| Formula | Case | Functional | Remark | Result |
|---|---|---|---|---|
| a 4-atom Cu cluster on Si(100)-(2×1), with one Cl on each dimer atom | lowest form found, unreacted with the surface | r²SCAN+rVV10 | this method missed its lab check; an atom lies within the surface; includes the cost of raising sunken adatoms to the surface; rests on an intact structure that is metastable against reacting with the surface | binding energy per atom relative to isolated adatoms (positive = bound) 0.48 eV; energy to remove one atom from the cluster as an isolated adatom 0.68 eV |
| Fe_3 on the (101) face of α-cristobalite SiO2, single silanol number 4.9 OH/nm² | lowest-energy geometry found, no chemical reaction with the support | DFT-PBEsol | the same calculation in r2SCAN+rVV10 missed its lab check; rests on an intact structure that is metastable against reacting with the surface | binding energy per atom relative to isolated adatoms (positive = bound) 1.66 eV; E_form per atom (vs. bulk metal) 3.23 eV; energy released per atom on forming the adsorbed cluster from free gas-phase atoms (positive if exothermic) 2.43 eV |